DFT results

AgAuS (space group Cmcm, orthorhombic) by PBEsol → cell volume per atom 19.9 A^3/atom
CoF₃ (101̄0) (space group R3̄c, rhombohedral), 7.4 Å thick film by PBE+U (remark: not the ground state) → ionization potential (IP) 8.27 eV